shorted Hf0.5Zr0.5O2-based FeCAP (Pca21 phase, (001) orientation) with Ni(001) electrodes, 10 cation planes thick, ordered alloy, fcc Ni strained to fit the film, abrupt single-domain model, polarization counted from cubic fluorite, at the interface that the polarization points toward
functional: r2SCAN+rVV10
remark: not checked against measurements
areal density of contacts from the film's Zr to the electrode's Ni: 20.8 per nm²
shortest length of contacts from the film's Zr to the electrode's Ni: 2.57 Å
mean length of contacts from the film's Zr to the electrode's Ni: 3.13 Å